crystal	case	functional	remark	result
non-crystalline Al$_{2}$O$_{3}$ with 7.2 surface OH groups per square nanometer	reaction PH2(tBu) → PH(tBu)* + H* (PH2(tBu) = (tert-butyl)phosphine), 1.11 nm² cell, gas at 10 Pa	transition-state theory on optB88-vdW//r2SCAN+rVV10	r2SCAN+rVV10 missed its lab check on sticking probabilities; one patch of a glass that a learned potential made; the slab has a lower form; with estimated vibrations	log10(k/s⁻¹) from the adsorbed state at 250 °C -9.9
a-Si$_{3}$N$_{4}$ slab terminated by NH$_{2}$ (4.3 nm⁻²) and NH (4.3 nm⁻²)	reaction RuO4 → RuO4* (in which the surface's Si-N bond parts) at a full inhibitor layer of 2,2,6,6-tetramethyl-3,5-heptanedione (enol) (bound by Hthd + NH2* → C11H19O2* + NH3; 1.7 per nm²), 1.16 nm² cell, gas at 10 Pa	transition-state theory on rev-vdW-DF2//r2SCAN+rVV10	not checked against measurements; a structure isn't fully relaxed; from a constrained structure, not a true saddle; its edge-sharing tetrahedra may be unusually reactive; its electronic state is in doubt; one patch of a glass that a learned potential made; other bonds change too; the slab has a lower form; with estimated vibrations	log10(k/s⁻¹) from the adsorbed state at 250 °C -25.1
clean C54-TiSi$_{2}$(001)	reaction HfCl4 → HfCl4* (between the inhibitors) at a full inhibitor layer of bis(dimethylamino)dimethylsilane (bound by SiMe2(NMe2)2 → SiC4H12N* + C2H6N*; 1.3 per nm²), 1.57 nm² cell, gas at 10 Pa	transition-state theory on optB88-vdW//r2SCAN+rVV10	not checked against measurements; from a constrained structure, not a true saddle; the slab has a lower form; the top may be a constrained point on the way into the layer; with estimated vibrations	log10(k/s⁻¹) from the adsorbed state at 250 °C 11.6
model SiOCH: methylated a-SiO$_{2}$, 2.8 Si-CH$_{3}$ nm⁻², 1.4 OH nm⁻²	reaction [C2H3O2]* + Ru(EtCp)(dmpd) → dmpd* + [C2H3O2]Ru(EtCp) (Ru(EtCp)(dmpd) = (2,4-dimethylpentadienyl)(ethylcyclopentadienyl)ruthenium) at a full inhibitor layer of acetic acid (bound by AcOH + OH* → C2H3O2* + H2O; 0.7 per nm²), 1.45 nm² cell, gas at 10 Pa	transition-state theory on rev-vdW-DF2//r2SCAN+rVV10	not checked against measurements; a higher saddle may lie on the way; from a constrained structure, not a true saddle; one patch of a glass that a learned potential made; the slab may have a lower form; with estimated vibrations	log10(k/s⁻¹) from the adsorbed state at 250 °C -25.4
bare (111) face of copper	reaction HfCp(NMe2)3 → Hf(C5H5)(NMe2)2* + NMe2* (HfCp(NMe2)3 = (cyclopentadienyl)tris(dimethylamido)hafnium) at a full inhibitor layer of hexafluoroacetylacetone (enol) (bound by Hhfac → C5HO2F6* + ½ H2; 2.7 per nm²), less one molecule per cell,, 1.48 nm² cell, gas at 10 Pa	transition-state theory on rev-vdW-DF2//r2SCAN+rVV10	not checked against measurements; an unconfirmed saddle; the inhibitors move aside, over an unknown barrier; with estimated vibrations	log10(k/s⁻¹) from the adsorbed state at 250 °C -4.7
bare (110) face of molybdenum	reaction MoO2Cl2 → MoOCl2* + O* at a full inhibitor layer of butanal (bound by butanal → C4H7O* + ½ H2; 5.9 per nm²), 1.54 nm² cell, gas at 10 Pa	transition-state theory on rev-vdW-DF2//r2SCAN+rVV10	not checked against measurements; from a constrained structure, not a true saddle; the adsorbed precursor is ionized, so this holds only at about one per cell; the rate leaves out the wait in a deeper state, so may be far too fast; the top may be a constrained point on the way into the layer; with estimated vibrations	log10(k/s⁻¹) from the adsorbed state at 400 °C 1.3
non-crystalline HfO$_{2}$ with 6.7 surface OH groups per square nanometer	reaction MoO2Cl2 → MoO2Cl* + Cl* at a full inhibitor layer of butanethiol (bound by BuSH + OH* → C4H9S* + H2O; 3.3 per nm²), less one molecule per cell,, 1.19 nm² cell, gas at 10 Pa	transition-state theory on HSE06-D3(BJ)//r2SCAN+rVV10	not checked against measurements; from a constrained structure, not a true saddle; one patch of a glass that a learned potential made; with estimated vibrations	log10(k/s⁻¹) from the adsorbed state at 400 °C 11.8
non-crystalline TiO$_{2}$ with 4.1 surface OH groups per square nanometer	reaction C3H9Si* + H2O → C3H10OSi + H* at a full inhibitor layer of (dimethylamino)trimethylsilane (bound by SiMe3(NMe2) + H* → SiC3H9* + C2H7N; 3.4 per nm²), 1.46 nm² cell, gas at 10 Pa	transition-state theory on HSE06-D3(BJ)//r2SCAN+rVV10	r2SCAN+rVV10 missed its lab check on layers' densities and losses; one patch of a glass that a learned potential made; with estimated vibrations	log10(k/s⁻¹) from the adsorbed state at 250 °C -0.4
bare (0001) face of ruthenium	reaction HfCpCl3 → C5H4Cl3Hf* + H* (by C-H scission; HfCpCl3 = trichloro(cyclopentadienyl)hafnium) at a full inhibitor layer of acetic acid (bound by AcOH → C2H3O2* + ½ H2; 7.6 per nm²), 1.57 nm² cell, gas at 10 Pa	transition-state theory on optB88-vdW//r2SCAN+rVV10	not checked against measurements; a surface atom is drawn up, over an unknown barrier; from a constrained structure, not a true saddle; the inhibitors move aside, over an unknown barrier; with estimated vibrations	log10(k/s⁻¹) from the adsorbed state at 250 °C -46.6
clean TiN (100) facet	reaction Ru(EtCp)(dmpd) → Ru(EtCp)* + dmpd* (Ru(EtCp)(dmpd) = (2,4-dimethylpentadienyl)(ethylcyclopentadienyl)ruthenium) at a full inhibitor layer of pyridine (bound by pyridine → C5H4N* + ½ H2; 4.5 per nm²), less one molecule per cell,, 1.78 nm² cell, gas at 10 Pa	transition-state theory on optB88-vdW//r2SCAN+rVV10	not checked against measurements; a structure isn't fully relaxed; from a constrained structure, not a true saddle; its electronic state is in doubt; with estimated vibrations	log10(k/s⁻¹) from the adsorbed state at 250 °C -55.1
bare (0001) face of cobalt	reaction [C4H9S]* + Ru(EtCp)2 → EtCp* + [C4H9S]Ru(EtCp) (Ru(EtCp)2 = bis(ethylcyclopentadienyl)ruthenium) at a full inhibitor layer of butanethiol (bound by BuSH → C4H9S* + ½ H2; 6.1 per nm²), less one molecule per cell,, 1.47 nm² cell, gas at 10 Pa	transition-state theory on rev-vdW-DF2//r2SCAN+rVV10	not checked against measurements; a structure isn't fully relaxed; an inhibitor lifts off the surface, over an unknown barrier; from a constrained structure, not a true saddle; with estimated vibrations	log10(k/s⁻¹) from the adsorbed state at 250 °C -23.4
bare (110) face of tungsten	reaction Ru(EtCp)2 → Ru(EtCp)* + EtCp* (Ru(EtCp)2 = bis(ethylcyclopentadienyl)ruthenium) at a full inhibitor layer of butanal (bound by butanal → C4H7O* + ½ H2; 4.0 per nm²), 1.48 nm² cell, gas at 10 Pa	transition-state theory on optB88-vdW//r2SCAN+rVV10	not checked against measurements; from a constrained structure, not a true saddle; the inhibitors move aside, over an unknown barrier; with estimated vibrations	log10(k/s⁻¹) from the adsorbed state at 250 °C -40.4
Cu$_{2}$O(100) with a bridging OH density of 5.6 nm⁻², as a model of the native oxide on Cu	reaction [C6H6N]* + Ru(EtCp)2 → EtCp* + [C6H6N]Ru(EtCp) (Ru(EtCp)2 = bis(ethylcyclopentadienyl)ruthenium) at a full inhibitor layer of aniline (bound by aniline + OH* → C6H6N* + H2O; 4.2 per nm²), 1.43 nm² cell, gas at 10 Pa	transition-state theory on optB88-vdW//r2SCAN+rVV10	not checked against measurements; a surface atom is drawn up, over an unknown barrier; from a constrained structure, not a true saddle; with estimated vibrations	log10(k/s⁻¹) from the adsorbed state at 250 °C -35.8
AlN(0001), with NH2 on three in four of the top Al atoms and NH3 on the rest, carrying the product of Ru(tmm)(CO)3 → Ru(tmm)(CO)2* + CO	reaction Ru(tmm)(CO)2* + H2 → RuH(CO)2(tmm·H)* (and then RuC6H8O2 leaves to the gas), 1.00 nm² cell, gas at 10 Pa	transition-state theory on ωB97M-V//r2SCAN+rVV10	not checked against measurements; the polar slab has an unscreened field; the precursor's own reaction is doubtful; the saddle may be that of another motion	log10(k/s⁻¹) from the adsorbed state at 250 °C 2.9
hydroxylated m-ZrO$_{2}$($\bar{1}$11) surface (4.5 bridging OH/nm²)	reaction [C6H6N]* + MoCl5 → Cl* + [C6H6N]MoCl4* at a full inhibitor layer of aniline (bound by aniline + OH* → C6H6N* + H2O; 2.3 per nm²), 1.33 nm² cell, gas at 10 Pa	transition-state theory on optB88-vdW//r2SCAN+rVV10	not checked against measurements; from a constrained structure, not a true saddle; with estimated vibrations	log10(k/s⁻¹) from the adsorbed state at 400 °C 8.5
OH-terminated disordered RuO$_{2}$ layer on Ru(0001) at 3.8 OH/nm², modelling native ruthenium oxide	reaction MoCl5 → MoCl4* + Cl* at a full inhibitor layer of acetic acid (bound by AcOH + OH* → C2H3O2* + H2O; 3.8 per nm²), less one molecule per cell,, 1.57 nm² cell, gas at 10 Pa	transition-state theory on optB88-vdW//r2SCAN+rVV10	not checked against measurements; its electronic state is in doubt; one patch of a glass that a learned potential made; the reference layer relaxed to a lower form; with estimated vibrations	log10(k/s⁻¹) from the adsorbed state at 400 °C 10.5